DFT results

Mg₂N₆Si₃Zn (Cm, No. 8)
functional: HSE06@PBE
theoretical band gap: 2.75 eV

C₂PbSi (P3m1, No. 156), neutral Si-on-C antisite (Si_C) (site 6 of 6), 36-atom host supercell
functional: GGA-PBEsol
mean radial shift ⟨Δr⟩ of the defect's first neighbours (negative if inward): 0.226 Å
greatest distance moved by any host atom: 0.456 Å